First-principles data

tetragonal MgTiPt2 intermetallic [P4/mmm]
functional: SCAN+rVV10
formation energy: -1.15 eV/atom